Simulation summary

Formula	Case	Functional	Wiberg bond order from Au to Br	Wiberg bond order from Au to water
aqueous [AuBr2(H2O)2]⁺ ion	square planar, singlet	ωB97M-V/SMD//B3LYP-D4 with no outer waters	0.65	0.23